Calculated properties

Compound	Symmetry	Method	Remark	Result	lab value
BaF2	P63/mmc	DFT (r2SCAN)	has imaginary modes	largest imaginary phonon frequency -109 cm-1; phonon cutoff frequency 404 cm-1; highest zone-center longitudinal optical phonon frequency 404 cm-1	BaF2 (fluorite, Fm-3m): zone-centre LO phonon 330 cm⁻¹ (300 K)
SnHfO<sub>4</sub>	I4<sub>1</sub>/a	DFT (r2SCAN)	has imaginary modes	largest imaginary phonon frequency -64 cm-1; phonon cutoff frequency 761 cm-1	-
SnPb<sub>3</sub>Te<sub>4</sub>	Pmn2<sub>1</sub>	r2SCAN+rVV10	has imaginary modes	largest imaginary phonon frequency -18 cm-1; phonon cutoff frequency 145 cm-1; highest zone-center longitudinal optical phonon frequency 144 cm-1	-
Tl<sub>5</sub>Te<sub>2</sub>Cl	I4/mcm	r2SCAN+rVV10	has imaginary modes	largest imaginary phonon frequency -20 cm-1	-
PdAuF5	C2/c	DFT (r2SCAN)	has imaginary modes	largest imaginary phonon frequency -75 cm-1; phonon cutoff frequency 539 cm-1; highest zone-center longitudinal optical phonon frequency 539 cm-1	-
BaBi4Ti4O15	I4/mmm	DFT (r2SCAN)	has imaginary modes	largest imaginary phonon frequency -157 cm-1; phonon cutoff frequency 845 cm-1; highest zone-center longitudinal optical phonon frequency 837 cm-1	-
DyPo	Fm-3m	r2SCAN+rVV10	has imaginary modes	largest imaginary phonon frequency -37 cm-1; phonon cutoff frequency 129 cm-1	-
Ru<sub>3</sub>YSi<sub>2</sub>	P6/mmm	DFT (r2SCAN)	has imaginary modes	largest imaginary phonon frequency -113 cm-1; phonon cutoff frequency 467 cm-1	-
SrNiRuO6	C2	r2SCAN+U	has imaginary modes	largest imaginary phonon frequency -35 cm-1	-
Ti<sub>4</sub>YLa<sub>3</sub>O<sub>14</sub>	R-3m	DFT (r2SCAN)	has imaginary modes	largest imaginary phonon frequency -86 cm-1; phonon cutoff frequency 760 cm-1	-
AlGeF<sub>5</sub>	Immm	DFT (r2SCAN)	has imaginary modes	largest imaginary phonon frequency -168 cm-1; phonon cutoff frequency 751 cm-1; highest zone-center longitudinal optical phonon frequency 751 cm-1	-
BaHfN2	I-42d	DFT (r2SCAN)	has imaginary modes	largest imaginary phonon frequency -18 cm-1; phonon cutoff frequency 818 cm-1	-
FeBaO<sub>3</sub>	Cmcm	r2SCAN+U	has imaginary modes	largest imaginary phonon frequency -483 cm-1; phonon cutoff frequency 684 cm-1; highest zone-center longitudinal optical phonon frequency 678 cm-1	-
Sn<sub>2</sub>CaP<sub>2</sub>	P6<sub>3</sub>/mmc	r2SCAN+rVV10	has imaginary modes	largest imaginary phonon frequency -13 cm-1; phonon cutoff frequency 333 cm-1	-
MoGdO<sub>4</sub>	I4<sub>1</sub>/amd	r2SCAN+U	has imaginary modes	largest imaginary phonon frequency -327 cm-1; phonon cutoff frequency 895 cm-1	-
MoS2	P63/mmc	r2SCAN+rVV10	has imaginary modes	largest imaginary phonon frequency -20 cm-1; phonon cutoff frequency 474 cm-1	-
TiBa<sub>2</sub>Si<sub>2</sub>O<sub>8</sub>	P4bm	DFT (r2SCAN)	has imaginary modes	largest imaginary phonon frequency -33 cm-1; phonon cutoff frequency 1093 cm-1; highest zone-center longitudinal optical phonon frequency 1093 cm-1	-
cubic scandium(III) fluoride	-	DFT (r2SCAN)	has imaginary modes	largest imaginary phonon frequency -17 cm-1; phonon cutoff frequency 672 cm-1; highest zone-center longitudinal optical phonon frequency 672 cm-1	-
fresnoite-type N<sub>2</sub>H<sub>8</sub>V<sub>3</sub>O<sub>8</sub>	-	r2SCAN+U+rVV10	has imaginary modes	largest imaginary phonon frequency -242 cm-1; phonon cutoff frequency 3461 cm-1; highest zone-center longitudinal optical phonon frequency 3461 cm-1	-
Ba<sub>2</sub>TlSbO<sub>6</sub>	Fm-3m	DFT (r2SCAN)	has imaginary modes	largest imaginary phonon frequency -108 cm-1	-
CuSO<sub>4</sub>·5H<sub>2</sub>O	P-1	r2SCAN+rVV10	has imaginary modes	largest imaginary phonon frequency -76 cm-1; phonon cutoff frequency 3609 cm-1; highest zone-center longitudinal optical phonon frequency 3609 cm-1	-
Rh6Sn4B	P63/mmc	DFT (r2SCAN)	has imaginary modes	largest imaginary phonon frequency -62 cm-1; phonon cutoff frequency 641 cm-1	-
Bi2O3	R-3c	DFT (r2SCAN)	has imaginary modes	largest imaginary phonon frequency -14 cm-1; phonon cutoff frequency 538 cm-1	-
MgNa<sub>2</sub>B<sub>4</sub>N<sub>4</sub>H<sub>20</sub>	I4<sub>1</sub>/a	DFT (r2SCAN)	has imaginary modes	largest imaginary phonon frequency -77 cm-1; phonon cutoff frequency 3508 cm-1	-